Simulation summary

[r²SCAN+rVV10] AuZn₂Bi [P2₁/m]: density = 10.92 g/cm³, energy above competing phases = 25 meV/atom, states at Fermi level = 0.21 per eV per atom
[r²SCAN+rVV10] Ba₂Mn₂Zn₂As₂Te₃ [I4̄m2]: density = 5.79 g/cm³, energy above competing phases = 46 meV/atom, cohesive energy = 3.57 eV/atom
[DFT (r2SCAN)] SrZnGa2S5 [P1]: density = 3.60 g/cm³, energy above competing phases = 62 meV/atom, cohesive energy = 3.86 eV/atom
[DFT (r2SCAN)] ZrCuIn [F4̄3m]: density = 7.51 g/cm³, energy above competing phases = 6 meV/atom, cohesive energy = 4.33 eV/atom, states at Fermi level = 0.04 per eV per atom